## quadruple perovskite ThMn4Cu3O12
r2SCAN+U results
magnitude of the Mn quadrupole coupling constant: 7.00 MHz
highest Mn NQR frequency: 2.10 MHz
zz component of the Th electric-field-gradient tensor in its principal axis system: 0.00 ×10²¹ V/m²
zz component of the O electric-field-gradient tensor in its principal axis system: -7.21 ×10²¹ V/m²
EFG asymmetry parameter η at the O site: 0.93
magnitude of the O quadrupole coupling constant: 4.46 MHz

## WC-type ZrS (P-6m2)
DFT-r2SCAN results
ħω_p: 1.02 eV
square root of the mean-square Fermi velocity: 3.17 ×10⁵ m/s
electrical resistivity times electron MFP: 182 ×10⁻¹⁶ Ω m²
ωp,min: 1.00 eV
ħω_p (max): 1.05 eV
electrical resistivity times electron mean free path (ρ·λ) for transport along the best axis: 176 ×10⁻¹⁶ Ω m²

## HfTa2N4 (Cmcm)
DFT-r2SCAN results
Bader partial charge averaged over Hf sites: 2.36 e
Bader partial charge averaged over Ta sites: 2.35 e
Bader partial charge averaged over N sites: -1.77 e

## trigonal HfCaTeO6 (P-31c)
DFT-r2SCAN results
zz component of the Ca electric-field-gradient tensor in its principal axis system: -0.063 ×10²¹ V/m²
EFG asymmetry parameter η at the Ca site: 0.00
magnitude of the Ca quadrupole coupling constant: 0.062 MHz
highest Ca NQR frequency: 0.013 MHz
zz component of the Hf electric-field-gradient tensor in its principal axis system: 21.9 ×10²¹ V/m²
EFG asymmetry parameter η at the Hf site: 0.00

## tetragonal Tl2Au (I4/mcm)
DFT-r2SCAN results
remark: metallic, and in good metals electrons carry most of the heat
B/G: 6.04
vl: 2.06 km/s
shear wave velocity: 0.76 km/s
Debye velocity: 0.86 km/s
TD: 87 K
theoretical minimum κL: 0.23 W/m·K

## rhombohedral PrKS2 (R-3m)
r2SCAN+rVV10 shifted to the HSE06 gap results
long-wavelength refractive index: 2.17
high-frequency relative permittivity: 4.70
RI at 589 nm: 2.28
birefringence Δn at long wavelengths: 0.118
Δn(589 nm): 0.148
constringence: 14

## orthorhombic Gd2BaO4 (Pnma)
DFT-r2SCAN results
mean Bader basin volume V_Bader of Ba: 22.7 Å3
mean Bader basin volume V_Bader of Gd: 14.8 Å3
mean Bader basin volume V_Bader of O: 15.2 Å3

## Zr2PtGe (P21/m)
DFT-r2SCAN results
theoretical bandgap: 0.00 eV

## hexagonal Pd3Sc3Ge2Si (P-62m)
DFT-r2SCAN results
stiffness coefficient c11: 221 GPa
stiffness coefficient c12: 80.7 GPa
stiffness coefficient c13: 105 GPa
stiffness coefficient c33: 194 GPa
stiffness coefficient c44: 77.8 GPa

## trirutile Fe2TeO6
r2SCAN+U results
mean Bader basin volume V_Bader of Fe: 7.6 Å3
mean Bader basin volume V_Bader of Te: 8.5 Å3
mean Bader basin volume V_Bader of O: 12.3 Å3

## triclinic C13H12AgN3S2 (P-1)
r2SCAN+rVV10 results
pressure coefficient of the band gap dE_g/dP: -52.8 meV/GPa
theoretical slope of Eg versus the natural logarithm of volume: 0.68 eV
theoretical aV (lowest direct gap): 0.34 eV
bulk modulus of elasticity: 12.8 GPa

## tetragonal Sn2PtPdSr (I-4m2)
DFT-r2SCAN results
magnitude of the Pd quadrupole coupling constant: 27.9 MHz
highest Pd NQR frequency: 8.36 MHz
zz component of the Sn electric-field-gradient tensor in its principal axis system: 9.94 ×10²¹ V/m²
EFG asymmetry parameter η at the Sn site: 0.33